Computed values

Within DFT-LDA, Ga₂O₃(010) surface (Pbcn) (5.0 Å thick) is found to have an ionization potential (IP) of 6.83 eV.